Computed values

Pd5AuInSb [Amm2] by DFT-LDA → energy of formation -0.36 eV/atom
(010) Mg8Ag2In surface [Imm2, #44], 21.3 Å thick by r2SCAN meta-GGA → density of states within about 0.2 eV of the Fermi level 0.343 states/eV per atom
Co4Pt5Ni4 [I4/m, #87] by PET-OMat-S (machine-learned potential) → bulk modulus 191 GPa
CsAg3Se2 [C2/m], neutral Se vacancy (site 2 of 2), 36-atom cell, from the pure elements by r²SCAN+D3(BJ)+SOC (remark: doubtful: it includes the strain energy of another functional's geometry) → defect formation energy 1.96 eV